DFT results

germanium substituting for indium near the interface of amorphous HfO<sub>2</sub> on amorphous In<sub>3</sub>GaZn<sub>2</sub>O<sub>8</sub>, layer: amorphous In<sub>3</sub>GaZn<sub>2</sub>O<sub>8</sub>, distance from interface 2: 0.7 Å, bonded atoms: 6 O / TASK (remark: one site in one model; one charge is only metastable; the same calculation in HSE06 missed its lab check) / transition level above valence band of amorphous In3GaZn2O8 (+1/0): 3.26 eV
aluminum substituting for indium near the interface of amorphous Al<sub>2</sub>O<sub>3</sub> on amorphous In<sub>3</sub>GaZn<sub>2</sub>O<sub>8</sub>, layer: amorphous In<sub>3</sub>GaZn<sub>2</sub>O<sub>8</sub>, distance from interface 1: 2.3 Å, bonded atoms: 5 O / HISS (remark: one site in one model; involves a charge at which the stack's own anions bond to each other; the same calculation in HSE06 missed its lab check) / transition level above valence band of amorphous In3GaZn2O8 (+2/0): 1.53 eV